Simulation summary

According to DFT (r2SCAN), hexagonal intermetallic HfBe5 in P6/mmm has a volume of 10.1 Å3/atom. At the diffusion Monte Carlo on cohesion (with LDA's fixed nodes, against r2SCAN) level, orthorhombic Mg2TeO5 in Cmcm shows a cohesive energy correction ΔE_coh from diffusion quantum Monte Carlo of -0.18 eV atom⁻¹. At the DFT (r2SCAN) level, orthorhombic K7TaAs4 (potassium tantalum arsenide) in Pmn21 shows a net magnetization of 0.00 μB/atom. At the diffusion Monte Carlo on cohesion (with LDA's fixed nodes, against r2SCAN) level, orthorhombic MgAl2O4 (magnesium aluminum oxide) in Cmcm shows a cohesive energy correction ΔE_coh from diffusion quantum Monte Carlo of 0.00 eV atom⁻¹.